Calculated properties

| Crystal | Space group | System | Theory | Remark | Result |
|---|---|---|---|---|---|
| sinoite (disilicon dinitride oxide) | - | (B_Si + Va_N) complex, charge -1, spin 1/2, about C1 symmetry, nucleus: B with 1 O at 1.42 Å and 2 N at 1.50 to 1.54 Å, part of the defect and with the most spin | r²SCAN on HSE06 geometries | this charge is never the stable one; in a test radical the isotropic part was over 25% off the all-electron value | a_iso(¹¹B) 100 MHz; axial part b of the boron-11 hyperfine tensor (where A∥ = a + 2b) 17.0 MHz |
| SiClBr2I → SiClBr2 + I (gas phase) | - | - | CCSD(T)//ωB97X-D3(BJ) | not checked against measurements | 0 K bond dissociation energy 2.97 eV |
| Sc/Sb co-substituted anatase TiO2 with 4 Sc and 4 Sb on the Ti sublattice per 8 f.u. | - | most stable configuration found, cell and ions fully relaxed, I-4m2 symmetry | r²SCAN+rVV10 | not checked against measurements | O-projected weight of the valence band edge 0.98; O contribution to the conduction band minimum 0.58; Sb contribution to the conduction band minimum 0.40 |
| gaseous Mn(O2CH)2 | - | name: bis(formato)manganese | ωB97X-D3(BJ) | - | manganese–oxygen distance (centre to ligand) 2.114 angstrom; smallest angle subtended at manganese by two bonded oxygen atoms 63 degrees; largest O–Mn–O bond angle 137 degrees |
| clean Co(0001) | - | ordered monolayer of the thiol C2H6S (R-SH → RS* + ½ H2, R = ethyl), molecules packed at 4.76 per nm², 1 to a cell | optB88-vdW on rev-vdW-DF2 geometries | this kind of calculation missed its lab check; such changes were mostly too negative; noisy by about 0.05 eV | work-function modification Δϕ due to the coating -1.95 eV |
| gas-phase reaction SiFI3 → SiFI + I2 | - | - | ωB97M(2)//PBE0-D3(BJ) | not checked against measurements | molar reaction enthalpy at 298 K 282.2 kJ mol⁻¹ |
| gaseous Mo(CO)4(N2)⁺ | - | doublet, cation of: tetracarbonyl(dinitrogen)molybdenum | ωB97X-D3(BJ) | - | shortest centre–ligand Mo–C bond distance 1.994 angstrom; maximum Mo–C distance (central atom to ligand) 2.110 angstrom; molybdenum–nitrogen distance (centre to ligand) 2.220 angstrom; smallest angle subtended at molybdenum by two bonded carbon atoms 84 degrees; largest C–Mo–C bond angle 179 degrees; θ_min(C–Mo–N) 88 degrees |
| monoclinic ZrO2 | P21/c | K migration by the interstitial mechanism, path: the lowest for long-range travel along one line, charge +1 | PBEsol | a rival form or path lies close; not checked against measurements | activation volume for migration (positive when the barrier increases with pressure) 7.9 Å^3; slope of migration energy vs. tensile biaxial strain in the (001) plane -104 meV/%; strain sensitivity of the diffusion (migration) barrier, ∂Em/∂ε, uniaxial stress along [100], tension positive -62 meV/% |
| Sc2BC2 | I4/mmm, tetragonal | structure optimized with r2SCAN | HSE06 + Boltzmann transport with a constant mean free path | not checked against measurements | transverse ordinary magnetoresistance Δρ/ρ0 (three-axis mean, B × mean free path = 100 T·nm) 0.34 %; transverse ordinary magnetoresistance Δρ/ρ0 (three-axis mean, B × mean free path = 1000 T·nm) 13 %; longitudinal Lorentz-force magnetoresistance Δρ/ρ0 (three-axis mean, B × mean free path = 100 T nm) 0.17 %; longitudinal Lorentz-force magnetoresistance Δρ/ρ0 (three-axis mean, B × mean free path = 1000 T nm) 8.5 % |
| hexagonal lanthanum oxide | - | Va_O, at the O site with 6 La neighbors (average distance 2.73 Å), spin moment 1 μB in the +1 charge state and 0 μB in the 0 charge state | DD-r²SCAN | the host also self-traps holes; such values missed their lab check | vertical emission energy for radiative capture of a hole by the defect in charge state 0 3.99 eV; vertical photoionization energy for hole emission from charge state +1 5.31 eV |
| gas-phase negative ion formation via e⁻ + CoOF2 → CoOF⁻ + F | - | - | PBE0-D3(BJ)//ωB97X-D3(BJ) | not checked against measurements | 0 K thermochemical threshold energy 0.07 eV |
| hcp Ru (21-31) twin boundary, H segregant | - | areal solute density 1/0.93 nm⁻² | RPBE | only its sign in r2SCAN was checked against measurements | change in ideal work of separation per segregant atom, Rice-Wang thermodynamic model, segregant at its most favourable site on either fracture surface (negative if embrittling) -0.59 eV |
| antiparallel bilayer of PtSe2 on ZrS2 midway between AbC AcB and AbC BaC stacking | - | registry given bottom first, anions in caps, strained to a shared lattice constant a | optB86b-vdW | not checked against measurements | electrostatic potential offset between vacuum plateaus (top minus bottom) 36.7 mV |
| α-AlF3(01-12) carrying one AlF3 adspecies | - | ligand transfer F* + Sn(acac)2 → acac* + SnF(acac), which hands acac to the added Al atom (originally bonded to 5 F), simulation cell with a 1.92 nm² cross-section parallel to the surface | ωB97M-V//r²SCAN+rVV10 | r2SCAN+rVV10 missed its lab check on barriers; a barrierless path may exist; a lower path may exist; the product has a lower form | effective barrier including desorption, defined as the largest rise from any state to a later state 1.65 eV |
| gas-phase ion-pair formation e⁻ + GeH2(tBu) → GeH(tBu)⁺ + H⁻ + e⁻ | - | - | CCSD(T)//ωB97X-D3(BJ) | not checked against measurements | 0 K thermochemical threshold energy 9.60 eV |
| reaction [Cu(C3H4N2)(H2O)4]²⁺ ⇌ [Cu(C3H4N2)(OH)(H2O)3]⁺ + H⁺ in aqueous solution | - | ligand, in any protonation state: imidazole | r²SCAN-D4/SMD//B3LYP-D4 with no outer waters and a literature proton hydration energy | the same calculation in ωB97M-V/SMD missed its lab check; the method's mean absolute error on like measurements is 4.0 log units | acid dissociation constant (pKa) at 25 °C 4.2 |
| clean Ir(111) | - | Si atom (bonded to H and 3 N) of intact adsorbed SiH(NMe2)3, surface concentration Γ = 0.98 nm⁻² | RPBE ΔSCF on r²SCAN+rVV10 geometries | its lab check passed, but had no case like this; at best metastable, as a reacted form is lower | Si 2p3/2 XPS peak position on a Fermi-referenced binding-energy scale calibrated with one measured line 101.11 eV |
| amorphous In-Ga-Zn oxide (In:Ga:Zn = 2:1:2) | - | Zn atom (bonded to 4 O; 3.10 Å from the defect) at an O vacancy holding one H (charge +1; as H on metal; the missing O was bonded to 2 In and 2 Zn; nearest metals In at 2.1 Å, In at 2.3 Å, Zn at 2.5 Å, Zn at 3.1 Å and In at 3.7 Å) | HSE06 on r²SCAN geometries | such values missed their lab check; a learned potential made the glass | QCC C_Q for Zn-67 26.6 MHz |
| α-gallium oxide | R-3c, rhombohedral | Al_Ga | DD-RSH-CAM | a charge may not be stable; the carriers may be the host's own; the host's gap may be too wide | (2+/+) CTL above the VBM 1.37 eV; (2+/+) CTL below the CBM 4.53 eV |
| ring opening of adsorbed cyclo[CCCCHCHCH] to adsorbed CCHCHCHCC on Al-terminated RuAl(100) | - | - | harmonic transition-state theory on optB88-vdW//rev-vdW-DF2 | the same calculation in rev-vdW-DF2 missed its lab check on barriers; only an estimate, as no saddle converged | log10 kf(200 °C) in s⁻¹ -10.4; log10 kf(300 °C) in s⁻¹ -6.3; log10 kf(400 °C) in s⁻¹ -3.4; decadic logarithm of the backward rate coefficient in s⁻¹ at 300 °C 5.3 |
| O vacancy capturing one H in amorphous Ga-Zn-O (Ga:Zn = 1:5) | - | charge +1, H coordinated by Ga at 1.61 Å and Zn at 1.78 Å, nearest-neighbour O of H at 2.60 Å | r²SCAN | a learned potential made the glass; this method's wavenumbers just missed their lab check | top harmonic frequency among the H vibrations 1766 1/cm; QB(H) -0.45 e |
| rutile TiO2 supercell (8 formula units) with 1 Si substituting for Ti | - | (110)-oriented film under -2% biaxial strain, space group C2/m, axes of the ideal rutile cell with a ≤ b, single domain, 0 K, constant strain | r²SCAN+rVV10 with PBEsol's Born charges and ε∞ | this method missed its lab check; for one orientation of the dopants; undoped rutile TiO2 comes out much too soft | effective dielectric constant perpendicular to the film plane over a ±1 MV/cm field range 66.3; P(1 MV/cm) − P(0) along the film normal 5.78 μC/cm²; electrostatic energy density stored at 1 MV/cm along the film normal 2.88 J/cm³ |
| α-alumina | R-3c, rhombohedral | La_Al, best-case growth conditions for incorporation, μ_La = -1.62 eV and μ_Al = -0.1 eV with the elemental standard states as zero | r²SCAN with HSE06 band edges | not converged with the cell's size; the defect may not keep this charge in a larger cell; not checked against measurements | charge-state -1 formation energy (EF at the VB maximum) 14.05 eV |
| clean 2×1-reconstructed Si(001) surface with one As atom at the nearest like surface site to which the reaction site is not bonded | - | reaction SiH3CH3(g) → SiH2CH3* + H* (dissociative adsorption) at the two atoms of one dimer (bare Si and bare Si), cell cross-section 2.36 nm² parallel to the surface | r²SCAN+rVV10 | - | Si-Si bond length of the newly formed bond in the product 2.34 angstrom; r(H-Si), bond formed, in the product geometry 1.49 angstrom |